C12H32Au2Cl8N2O6 [P-1]
functional: r2SCAN+rVV10
energy above hull: 180 meV/atom
cohesive energy: 3.88 eV/atom
density: 2.45 g/cm³
formation energy with spin-orbit coupling: -0.458 eV/atom